Calculated properties

[PBEsol+DMFT] Mg₂PbMnO₆ (R3, #146): largest lasting moment of a d shell in the paramagnet = 2.962 μB, largest instantaneous moment of a d shell = 3.172 μB
[PBEsol+DMFT] CaCo₂Si₂ (I4/mmm, #139), (100) surface plane, 7.7 Å thick film: largest lasting moment of a d shell in the paramagnet = 0.300 μB, largest instantaneous moment of a d shell = 1.359 μB, mass enhancement of the quasiparticles = 1.396
[PBEsol+DMFT] Mg₂CrCo₃S₈ (R3̄m, #166) (remark: not the ground state): largest lasting moment of a d shell in the paramagnet = 3.087 μB, largest instantaneous moment of a d shell = 3.307 μB
[PBEsol+DMFT] MoIr₃Al₂ (P4/mmm, #123): largest lasting moment of a d shell in the paramagnet = 0.163 μB, largest instantaneous moment of a d shell = 1.777 μB, mass enhancement of the quasiparticles = 1.085
[PBEsol+DMFT] ordered Ta₀.₅Nb₀.₅Ir₂ (P1, #1): largest lasting moment of a d shell in the paramagnet = 0.061 μB, largest instantaneous moment of a d shell = 1.690 μB, mass enhancement of the quasiparticles = 1.014
[PBEsol+DMFT] IrCoGa₂ (P4/mmm, #123), aluminum incorporated on the cobalt sublattice, site fraction 1/8: largest lasting moment of a d shell in the paramagnet = 0.325 μB, largest instantaneous moment of a d shell = 1.389 μB
[PBEsol+DMFT] CsCrTe2 (R3m), neutral Cr vacancy, 28-atom cell: largest lasting moment of a d shell in the paramagnet = 3.423 μB, largest instantaneous moment of a d shell = 3.629 μB
[PBEsol+DMFT] ScCu₂O₄ (C2/c, #15): largest lasting moment of a d shell in the paramagnet = 0.339 μB, largest instantaneous moment of a d shell = 0.862 μB